DFT results

* O-vacancy complex with 2 N in place of 2 neighboring O, near the interface between amorphous SiO₂ and the amorphous InGaZnO₄ beneath it, 2.2 Å into the amorphous InGaZnO4 from interface 1: HISS (remark: one site in one model; a lower structure may be missing; not checked against measurements) energy of the passivating reaction with atom exchange against N₂ and O₂ molecules (negative when exothermic), Fermi level mid-gap in amorphous InGaZnO₄ 9.44 eV